r2SCAN predicts that Ga2Y2Zn in P4/mbm, No. 127 has a V_zz at the Y nucleus of -5.71 ×10²¹ V/m², a (V_xx − V_yy)/V_zz at the Y site of 0.50, a V_zz at the Zn nucleus of -0.39 ×10²¹ V/m², a (V_xx − V_yy)/V_zz at the Zn site of 0.00, a Zn NQCC (absolute value) of 1.16 MHz and a Zn NQR frequency ν_NQR (highest line) of 0.348 MHz. r²SCAN+rVV10 gives Se6SnTe2 in C2/m, No. 12 a V_zz at the Sn nucleus of -1.47 ×10²¹ V/m², a (V_xx − V_yy)/V_zz at the Sn site of 0.47, a V_zz at the Te nucleus of 2.35 ×10²¹ V/m² and a (V_xx − V_yy)/V_zz at the Te site of 0.35.